With BEEF-vdW, on RPBE's structures, we obtain for a (301) slab of Fe-Ni compound Fe4Ni5 (I4/mmm) an adsorption energy of H by BEEF-vdW of 0.00 eV, an adsorption energy of S by BEEF-vdW of -1.56 eV and an adsorption energy of H less that of S by BEEF-vdW of 1.56 eV.